[DFT (PBE)] InGaPAs (R3m), Ge_{In} defect, 1 out of 7: a-axis length = 4.130 angstrom, lattice parameter c = 20.27 angstrom, average distance from the impurity site to the 4 nearest atoms = 2.465 angstrom, relative change in volume per atom = -0.586 %
[DFT (PBEsol)] CoNi2Si6(10-10) slab (P-3m1), 9.8-Å-thick slab: average nearest-neighbour interatomic distance = 2.278 angstrom, film thickness (nucleus to nucleus) = 8.681 angstrom, smallest interatomic separation = 2.222 angstrom
[rSCAN] LiNbO3-type lithium metatantalate, Pd_{Li} defect, 1 out of 8 (remark: doubtful: it includes the strain energy of another functional's geometry): substitutional energy = 5.66 eV
[DFT (PBEsol)] Mo2Ni3P(10-10) slab (P6_3/mmc), 8.1-Å-thick slab: surface formation energy = 2.86 J m-2
[DFT (PBEsol)] rutile-type tungsten(IV) oxide(001) slab, 6.7-Å-thick slab: surface formation energy = 1.86 J m-2
[r2SCAN meta-GGA] Zr2Ti2CN3 (R3m), neutral Zr-on-Ti antisite (next to 3 C and 3 N), 32-atom cell: near-Fermi-level density of states (DOS, window half-width ≈ 0.4 eV) = 0.326 states/eV per atom
[DFT (PBEsol)] Sr2TiNbO6 (P4/mmm): near-Fermi-level density of states (DOS, window half-width ≈ 0.4 eV) = 0.214 states/eV per atom
[r2SCAN meta-GGA] Au4Cu (R-3m), (10-11) surface, 10.1 Å film: vacuum work function = 5.02 eV
[LAK] wurtzite aluminium nitride(10-10) slab (P6_3mc), 8.1-Å-thick slab: E_vac − E_VBM = 5.89 eV [expt.: AlN (P63mc): ionisation energy = 9.5 eV (air-exposed epitaxial film, unchanged after sputter and anneal, synchrotron ARUPS)]
[DFT-LDA] β-gallium sesquioxide(001) slab, 11.4-Å-thick slab: E_vac − E_VBM = 7.14 eV
[DFT (PBE)] cubic boron nitride(110) slab, 7.7-Å-thick slab: E_vac − E_VBM = 6.57 eV
[PET-OMat-S (machine-learned potential)] NaLiSe2 (P3m1): V/N = 23.0 Å³/atom
[PW91] Al3Ga5N8 (I-4m2) (remark: doubtful: it includes the strain energy of another functional's geometry): energy of mixing ΔE_mix (reference states: GaN and AlN, both in space group F-43m) = 2.817 meV per atom
[WC] CSi7 (Cm), (010) surface, 9.1 Å film (remark: doubtful: it includes the strain energy of another functional's geometry): surface formation energy = 1.27 J m-2
[HSE06@PBE] MgZnSe2 (R3m), (11-20) surface, 8.1 Å film: E_vac − E_VBM = 6.58 eV
[MS2] CuPt-ordered GaAlAs2 (R3m) (remark: doubtful: it includes the strain energy of another functional's geometry): heat of formation = -0.47 eV per atom
[DFT (PBEsol)] zincblende indium mononitride(110) slab, 8.8-Å-thick slab: calculated lowest direct bandgap = 0.506 eV [expt.: bulk InN (zincblende, F-43m): band gap = 0.61 eV (direct)]
[DFT-LDA] FeB-type titanium monosilicide(010) slab, 7.2-Å-thick slab: surface formation energy = 2.30 J m-2
[MACE-MPA-0 (machine-learned potential)] CoNiSi4(100) slab (C2/m), 6.2-Å-thick slab: surface formation energy = 1.31 J m-2
[DFT (PBEsol)] Ge3Si2C(010) slab (Cm), 7.2-Å-thick slab: surface formation energy = 1.06 J m-2
[DFT (PBE)] C49 TiSi2 (Cmcm): near-Fermi-level density of states (DOS, window half-width ≈ 0.2 eV) = 0.256 states/eV per atom
[SCAN] thorite (thorium(IV) silicate): calculated largest energy gap near the Fermi level = 5.585 eV, calculated occupied-unoccupied gap = 5.585 eV
[HSEsol] theta-aluminum(III) oxide(100) slab, 11.6-Å-thick slab: calculated bandgap energy = 5.99 eV [expt.: bulk Al2O3 (θ, C2/m): band gap = 7.4 eV]
[SevenNet-0 (machine-learned potential)] Cs2PdHgICl5 (I4mm): heat of formation = -1.18 eV per atom